Simulation summary

ωB97M-V/SMD//B3LYP-D4 predicts that the aqueous cleavage of the Ge-Ge bond of Ge(GeH3)(OH)2-GeH3 (a cluster model of germanium) by OH⁻ with N(CH3)4⁺ (3 further explicit waters, etchant at 1 mol/L, its parts already together, associative path) (remark: this method missed its lab check) has an electronic energy of the entrance-channel complex relative to the separated-reactant asymptote of -66.9 kJ mol⁻¹, an electronic energy of transition state 1 (germanium–oxygen bond formation) referenced to the infinitely separated reactants of -35.8 kJ mol⁻¹, a ΔE$_{elec}$ of the first intermediate (adduct) vs. separated reactants of -54.9 kJ mol⁻¹, a ΔE‡_elec (separated reactants → TS2, Ge–Ge bond rupture) of -23.1 kJ mol⁻¹, an electronic energy of the post-cleavage intermediate Int2 (new ligand on the central atom) relative to the separated-reactant asymptote of -32.0 kJ mol⁻¹ and an electronic energy of the hydrogen-transfer transition state (TS3) referenced to the infinitely separated reactants of 6.4 kJ mol⁻¹. ωB97M-V/SMD//B3LYP-D4 predicts that Si–O bond cleavage in the low-k organosilicate cluster model Si(CH$_3$)(OH)$_2$–OSiH$_3$ by OH⁻ with N(CH$_3$)$_4$⁺ in aqueous solution (3 further explicit waters, etchant at 1 mol/L, its parts already together, associative path) (remark: this method missed its lab check) has an electronic energy of the entrance-channel complex relative to the separated-reactant asymptote of -82.7 kJ mol⁻¹, an electronic energy of transition state 1 (silicon–oxygen bond formation) referenced to the infinitely separated reactants of -34.2 kJ mol⁻¹, an electronic energy of INT (adduct) relative to infinitely separated reactants of -54.1 kJ mol⁻¹, an electronic energy change from the isolated reactants to transition state 2 (Si-O bond dissociation) of -43.1 kJ mol⁻¹ and a ΔE$_{el}$(separated reactants → product complex) of -89.0 kJ mol⁻¹. ωB97M-V/SMD//B3LYP-D4 predicts that the aqueous cleavage of the Si-H bond of SiH(SiH3)2-H (a cluster model of silicon) by HF with acetic acid (3 further explicit waters, etchant at 1 mol/L, its parts already together, associative path) (remark: this method missed its lab check) has an electronic energy of the entrance-channel complex relative to the separated-reactant asymptote of -21.6 kJ mol⁻¹, an electronic energy of the first transition state (Si–F bond formation with 3 hydrogen transfers) with respect to the isolated reactants of 28.6 kJ mol⁻¹, an electronic energy of INT (adduct) relative to infinitely separated reactants of 24.1 kJ mol⁻¹, an electronic energy of the second transition state relative to the separated reactants (Si-H breaks and 2 H transfers) of 36.2 kJ/mol and a ΔE$_{el}$(separated reactants → product complex) of -67.8 kJ mol⁻¹. ωB97M-V/SMD//B3LYP-D4 predicts that the breaking of the Ge-Si bond in a cluster model of SiGe, GeH$_3$-SiH$_3$, on reaction with HF$_2$⁻ in the aqueous phase (3 further explicit waters, etchant at 1 mol/L, direct path with no adduct) (remark: this method missed its lab check) has an electronic energy of the entrance-channel complex relative to the separated-reactant asymptote of -17.7 kJ mol⁻¹, an electronic energy of the transition state relative to the separated reactants (Ge-F forms, Ge-Si breaks and H transfer) of 118.7 kJ/mol and a ΔE$_{el}$(separated reactants → product complex) of -37.8 kJ mol⁻¹.